At the r2SCAN ΔSCF level, the metal atom (of those within 4 Å) whose 1s level changes most at an O vacancy (charge +2) in amorphous mixed oxide of indium, gallium and zinc in the atomic proportions 1:4:1 (remark: not checked against measurements; a learned potential made the glass; some sites include a lasting rearrangement of the glass) shows a 1σ width of the Ga 2p core-level shift (CLS) distribution for the 6 sites where that species is Ga of 0.29 eV.
At the r2SCAN ΔSCF level, the nearest metal to an H on metal at an O vacancy holding one H (charge +1) in amorphous mixed oxide of indium, gallium and zinc in the atomic proportions 1:1:4 (remark: not checked against measurements; a learned potential made the glass; some sites include a lasting rearrangement of the glass) shows a 1σ width of the Ga 2p core-level shift (CLS) distribution for the 5 sites where that species is Ga of 0.19 eV and a 1σ width of the Zn 2p core-level shift (CLS) distribution for the 6 sites where that species is Zn of 0.16 eV.